| Compound | Space group | Method | Result | lab value |
|---|---|---|---|---|
| LuBr2F | Immm | DFT (r2SCAN) | enthalpy of formation -2.84 eV atom⁻¹ | - |
| lithium indium germanide Li2InGe | Fm-3m | DFT (r2SCAN) | net spin moment 0.00 μB per atom | - |
| hexagonal K3Sb | - | optB86b-vdW | ρ 2.38 g/cm³ | density 2.35 g/cm³ (hexagonal, calculated from crystal structure) |
| rubidium telluride Rb2Te2 | P-62m | r2SCAN+rVV10 | ρ 3.79 g/cm³; E_hull (compound itself excluded from the hull) 31 meV per atom; cohesion energy 2.67 eV atom⁻¹ | - |